{"compound": "ordered InTe0.375Se0.375S0.25", "space_group": "Pm, monoclinic", "system": "S(In)⁰ center (site 8 of 8), 32 atoms/cell", "method": "BEEF-vdW", "net spin moment of the cell [μB]": 0.994, "largest spin moment on one atom [μB]": 0.315}
{"compound": "Hf2TiSiO8", "space_group": "I-4m2, tetragonal", "system": "In(Si) center, substituted fraction x = 1/4", "method": "r²SCAN", "net spin moment of the cell [μB]": 1, "largest spin moment on one atom [μB]": 0.107}
{"compound": "2H-CuAlO2", "space_group": "P63/mmc", "system": "Co substituting for Cu, 1 in 8", "method": "r²SCAN+rVV10", "net spin moment of the cell [μB]": 2, "largest spin moment on one atom [μB]": 1.913}
{"compound": "Al4N3P", "space_group": "Cmc2_1, orthorhombic", "system": "H(i)⁰ center, 48 atoms/cell", "method": "r²SCAN+D4", "net spin moment of the cell [μB]": 1, "largest spin moment on one atom [μB]": 0.196}
{"compound": "InGaSe3", "space_group": "C2/m", "system": "Hg substituting for Ga, 1 in 6", "method": "LDA", "remark": "doubtful", "net spin moment of the cell [μB]": 0.000, "largest spin moment on one atom [μB]": 0.000}
{"compound": "MgV2O5", "space_group": "Cmcm, orthorhombic", "system": "Cu(V) center, substituted fraction x = 1/12", "method": "r²SCAN", "net spin moment of the cell [μB]": 10, "largest spin moment on one atom [μB]": 0.781}
{"compound": "ZnSiO3 ilmenite", "system": "Sb(Si) center, substituted fraction x = 1/8", "method": "mTASK", "net spin moment of the cell [μB]": 1, "largest spin moment on one atom [μB]": 0.292}
{"compound": "B-V2O5", "space_group": "C2/c", "system": "Ni substituting for V, 1 in 8", "method": "N12", "net spin moment of the cell [μB]": 1.002, "largest spin moment on one atom [μB]": 0.803}